Task: estimate the GGA-PBEsol result for the Σ57 (227)[1-10] symmetric tilt grain boundary in fcc Ir (remark: not checked against measurements; the cut leaves faces that lie above the crystal's plain ones).
Answer: work of separation 5.56 J m-2

Task: estimate the RPBE result for Σ3 (77-5)/(-1 -1 11)[1-10] asymmetric tilt grain boundary in fcc Cu (remark: not checked against measurements; may depend on the cell's size).
Answer: work of separation 1.99 J m-2

Task: estimate the r²SCAN result for the Σ3 (11-1)/(-1-15)[1-10] asymmetric tilt grain boundary in bcc Nb (remark: not checked against measurements; the work of separation may be too high).
Answer: work of separation 4.59 J m-2

Q: What does r²SCAN give for the Σ5 (310)[001] symmetric tilt grain boundary in fluorite CoSi2 (remark: not checked against measurements; may include another fault beside the boundary; a lower structure may exist)?
A: The work of separation is 3.41 J m-2.

Task: estimate the r²SCAN result for the (30-31)-twin boundary in WC-prototype MoP (remark: not checked against measurements; the cut leaves faces that lie above the crystal's plain ones).
Answer: work of separation 3.50 J m-2

Q: What does GGA-PBEsol give for the Σ55 (756)[11-2] symmetric tilt grain boundary in bcc Ta (remark: not checked against measurements)?
A: The work of separation is 4.48 J m-2.

Task: estimate the RPBE result for the bcc W(110)/W(110) interface with 3.5 × 10¹⁴ H atoms/cm² between the two sides (stacking from bottom to top, close-packed rows parallel) (remark: the same calculation in r2SCAN missed its lab check; an idealized interface).
Answer: minimum work of separation 5.29 J m-2

Task: estimate the GGA-PBEsol result for the symmetric tilt grain boundary on the (201) plane about the [010] axis in WSi2 (C11b structure) (remark: not checked against measurements; a lower structure may exist).
Answer: work of separation 3.88 J m-2

Q: What does RPBE give for the L1_2 Al3Sc(111)/Si/L1_2 Al3Sc(111) junction with 8.1 Si atoms/nm² (from the lower lead upward, close-packed rows aligned, the leads mutually twinned) (remark: the same calculation in r2SCAN missed its lab check; an idealized interface; the parted faces rebuild)?
A: The minimum work of separation is 1.95 J m-2.

Task: estimate the r²SCAN result for the D022 Al3Nb(112) / 7.3 O atoms per nm² / D022 Al3Nb(112) junction (listed from the bottom up, close-packed rows parallel, the two leads aligned) (remark: this method missed its lab check; an idealized interface; it has moments that may be an artifact).
Answer: minimum work of separation 1.84 J m-2

Q: What does GGA-PBEsol give for Σ3 (33-1)/(1 1 13)[1-10] asymmetric tilt grain boundary in fcc Rh (remark: not checked against measurements; the cut leaves faces that lie above the crystal's plain ones)?
A: The work of separation is 4.87 J m-2.

Q: What does RPBE give for the Σ37 (743)[-111] symmetric tilt grain boundary in bcc Mo (remark: not checked against measurements; may depend on the cell's size)?
A: The work of separation is 4.19 J m-2.

Q: What does GGA-PBEsol give for the Σ11 (113)[1-10] symmetric tilt grain boundary in CsCl-type RuAl (remark: not checked against measurements)?
A: The work of separation is 4.14 J m-2.

Q: What does GGA-PBEsol give for the (31-43) twin boundary of WC (WC structure) (remark: not checked against measurements)?
A: The work of separation is 5.38 J m-2.

Q: What does RPBE give for the (21-34)-twin boundary in A3-structured Ti (remark: not checked against measurements; the boundary is a wide layer)?
A: The work of separation is 3.12 J m-2.

Task: estimate the r²SCAN result for the (31-42)-twin boundary in A3-structured Ru (remark: not checked against measurements).
Answer: work of separation 4.89 J m-2

Q: What does r²SCAN give for the (201)[010] symmetric tilt grain boundary in C11b MoSi2 (remark: not checked against measurements)?
A: The work of separation is 3.39 J m-2.

Task: estimate the r²SCAN result for the Σ = 3 (55-7)/(-1-13) asymmetrical tilt boundary about [1-10] in germanium with the diamond cubic structure (remark: not checked against measurements; a lower structure may exist; may not be converged; may depend on the cell's size).
Answer: work of separation 1.91 J m-2

Task: estimate the GGA-PBEsol result for the θ-CuAl2(110) homojunction with Al/Al2 terminations and an interfacial F coverage of 11.5 atoms nm⁻² (stacking from bottom to top, close-packed rows parallel) (remark: the same calculation in r2SCAN missed its lab check; an idealized interface; the parted faces rebuild; a lower structure may exist).
Answer: minimum work of separation 0.67 J m-2

Q: What does GGA-PBEsol give for the CsCl-type NiAl(110) / 6.9 Si atoms per nm² / CsCl-type NiAl(110) junction (listed from the bottom up, close-packed rows parallel) (remark: the same calculation in r2SCAN missed its lab check; an idealized interface; the parted faces rebuild; a lower structure may exist)?
A: The minimum work of separation is 3.41 J m-2.

Task: estimate the r²SCAN result for the (114)[1-10] symmetric tilt grain boundary in β-Sn (remark: not checked against measurements; r2SCAN puts another bulk phase lower; a lower structure may exist; may depend on the cell's size).
Answer: work of separation 0.70 J m-2

Task: estimate the HSE06 result for the Σ5 (001) twist grain boundary in diamond-cubic C (remark: not checked against measurements).
Answer: work of separation 8.22 J m-2

Q: What does GGA-PBEsol give for the CsCl-type RhAl(110)–C–CsCl-type RhAl(110) junction with 8 C atoms per nm² (stacking from bottom to top, close-packed rows parallel) (remark: the same calculation in r2SCAN missed its lab check; an idealized interface)?
A: The minimum work of separation is 2.89 J m-2.

Task: estimate the RPBE result for the Σ31 (651)[-111] symmetric tilt grain boundary in CsCl-type IrAl (remark: not checked against measurements).
Answer: work of separation 2.53 J m-2

Q: What does RPBE give for (20-21)/(20-21) symmetric tilt interface with common [1-210] axis between two grains of hcp Os (remark: not checked against measurements)?
A: The work of separation is 5.51 J m-2.

Q: What does r²SCAN give for the Σ9 (114)[1-10] symmetric tilt grain boundary in bcc Fe (remark: not checked against measurements; r2SCAN probably overstates its magnetism)?
A: The work of separation is 3.66 J m-2.

Task: estimate the GGA-PBEsol result for m-HfO2 (-101) twin boundary (remark: not checked against measurements).
Answer: work of separation 2.30 J m-2

Task: estimate the RPBE result for the Σ13 (111) twist grain boundary in fcc Al (remark: not checked against measurements).
Answer: work of separation 1.26 J m-2

Q: What does GGA-PBEsol give for the Σ3 (110) twist grain boundary in diamond-cubic Si (remark: not checked against measurements)?
A: The work of separation is 2.59 J m-2.

Q: What does RPBE give for the Σ7 (111) twist grain boundary in fcc Ag (remark: not checked against measurements)?
A: The work of separation is 0.94 J m-2.

Q: What does GGA-PBEsol give for the (21-33)-twin boundary in AlB2-prototype TiB2 (remark: not checked against measurements)?
A: The work of separation is 3.67 J m-2.